We ran SevenNet-0 (machine-learned potential) on Ga2In4PtLa [P4/mmm, no. 123] and found that its G_Hill is 11.28 GPa, its VRH Young's modulus is 32.04 GPa, its elastic constant C11 is 81.87 GPa, its elastic constant C12 is 55.93 GPa, its elastic constant C13 is 60.61 GPa and its elastic constant C33 is 83.04 GPa.

We ran DFT (PBEsol) on Ga2In2AsSb3 [P3m1, no. 156] and found that its lowest optical phonon frequency at Γ (imaginary shown as negative) is 25.59 cm^-1.

We ran DFT (PBEsol) on Ga2NbTiAs2 [P4mm, no. 99] and found that its K0 is 130 GPa.

When GdCdAsO [P4/nmm] (-2.4% biaxial strain in the (001) plane, other dimensions held) is calculated with r2SCANh, the net magnetic moment μ is 1.8 μB per atom.

When Sn3Au3AgIn2 [P3m1, no. 156] ([11-20]–[0001] shear strain: +4.5%) is calculated with r2SCAN meta-GGA, the ⟨dNN⟩ is 2.806 Å, the shortest center-to-vertex distance in the In coordination polyhedron is 2.764 Å and the distance from In to its farthest first-shell neighbor is 2.922 Å.

We ran r2SCAN meta-GGA on NaS [Cmce] (+2.25% shear strain between [100] and [010]) (remark: doubtful: it relaxed to a cell whose proportions differ from the given one's by over 8%) and found that its reciprocal of the direction-averaged inverse hole effective mass is 1.745 m_0, its energy difference ΔE with respect to the unstrained lattice is 0.806 meV atom⁻¹ and its shear component of the stress tensor is 0.445 GPa.

When Al2NiCuRh2 [Cmcm, no. 63] is calculated with HSE06 hybrid DFT, the electronic DOS in a window of about ±0.4 eV centered on the Fermi energy is 0.345 states/eV per atom.

When CoFe3Si4 [R3, no. 146] is calculated with vdW-DF-cx, the electronic DOS in a window of about ±0.2 eV centered on the Fermi energy is 0.808 states/eV per atom, the spin polarization ratio near the Fermi energy is 11.99 % and the largest local magnetic moment (spin contribution) is 0.506 μB.

We ran r2SCAN meta-GGA on Pd4MnY2As3 [P-4m2, no. 115] and found that its calculated band gap is 0.0 eV.

When Mn4N [Pm-3m, no. 221] ((110) biaxial strain, ε∥ = +3%, ε⊥ = 0) is calculated with DFT-LDA (remark: doubtful), the energy difference ΔE with respect to the unstrained lattice is 35.07 meV atom⁻¹ and the average in-plane stress (σxx + σyy)/2 (tensile > 0) is 17.76 GPa.

When In5Ni [I4/mcm, no. 140] (-1.5% equibiaxial strain in (001)) is calculated with DFT (PBEsol), the electronic DOS in a window of about ±0.4 eV centered on the Fermi energy is 0.360 states/eV per atom, the energy difference ΔE with respect to the unstrained lattice is 2.399 meV atom⁻¹ and the average in-plane stress (σxx + σyy)/2 (tensile > 0) is -1.429 GPa.

When CdPd3 [P63/mmc, no. 194] is calculated with DFT (PBEsol), the electronic DOS in a window of about ±0.2 eV centered on the Fermi energy is 1.029 states/eV per atom.

When MnCuTl2Cl6 [C2/m, no. 12] (two-up, one-down spin sequence) is calculated with DFT (PBEsol) (remark: doubtful), the energy relative to the ferromagnetically initialized state is 69.15 meV per Mn atom.

When Pd2ZrBaSb2 [P-3m1, no. 164] (+1.5% equibiaxial strain in (0001)) is calculated with r2SCAN meta-GGA, the perpendicular strain ε⊥ along the (0001) normal is -1.310 %.

When PbCd2SiSb4 [I-42m, no. 121] is calculated with PET-OMat-S (machine-learned potential), the G_Hill is 13.35 GPa, the VRH Young's modulus is 35.73 GPa, the elastic constant C11 is 49.67 GPa, the elastic constant C12 is 30.24 GPa, the elastic constant C13 is 31.17 GPa and the elastic constant C33 is 46.47 GPa.

When CrTi2Si6 [C222, no. 21] is calculated with r2SCAN meta-GGA, the atomic volume is 13 Å^3/atom.

We ran DFT (PBEsol) on PtFeTaTi [F-43m, no. 216] and found that its atomic volume is 15 Å^3/atom.

When TiRu2VN4 [P3m1, no. 156] is calculated with PBEsol+DMFT, the largest paramagnetic-state d-shell local moment at long times is 0.231 μB, the largest instantaneous d-shell magnetic moment is 1.665 μB and the effective mass enhancement is 1.234.

When SnYGe [P63/mmc, no. 194] is calculated with HSE06 hybrid DFT (remark: doubtful), the electronic DOS in a window of about ±0.2 eV centered on the Fermi energy is 0.462 states/eV per atom.

When GaAuS2 [I-42d, no. 122] is calculated with WC, the calculated band gap is 0.0 eV.

We ran MACE-MPA-0+D3(BJ) (machine-learned potential) on TeAsI [C2] and found that its K0 is 26 GPa.

When Ni2TiSi6 [P-3m1, no. 164] (-2% equibiaxial strain in (0001)) is calculated with r2SCAN meta-GGA, the calculated band gap is 0.0 eV.

We ran r2SCAN meta-GGA on SnTiSr2O6 [Pmm2, no. 25] and found that its atomic volume is 13 Å^3/atom.

When NiCoPdV [Pmmm, no. 47] is calculated with HISS, the electronic DOS in a window of about ±0.2 eV centered on the Fermi energy is 0.338 states/eV per atom and the mean Fermi velocity ⟨vF⟩ is 4.255 10⁵ m/s.